Computed values

* pristine Ru(0001), reaction [C5H7N2]* + Ru(tmm)(CO)3 → [C5H7N2]Ru(tmm)(CO)2* + CO (Ru(tmm)(CO)3 = tricarbonyl(trimethylenemethane)ruthenium) at a full inhibitor layer of 1,3-dimethylimidazol-2-ylidene (bound by IMe → C5H7N2* + ½ H2; 3.8 per nm²), 1.57 nm² cell, gas at 10 Pa: transition-state theory on rev-vdW-DF2//r2SCAN+rVV10 (remark: not checked against measurements; from a constrained structure, not a true saddle; with estimated vibrations) log10(k/s⁻¹) from the adsorbed state at 250 °C -30.8
* anatase TiO2, Ti-site Sn: r2SCAN with HSE06 band edges + a polaron self-interaction correction (remark: a charge may not be stable) ZPL (e⁻ capture at q = +1) 3.11 eV, reorganisation energy λ for electron capture by a centre of charge +1 0.97 eV, average phonon energy for electron capture in charge state +1 60 meV, S (Huang–Rhys, lower bound) for e⁻ capture at q = +1 16.3, classical ΔEb for nonradiative electron capture at charge +1 1.17 eV, photoluminescence linewidth at 300 K for recombination of a conduction-band electron with the defect in charge state +1 0.63 eV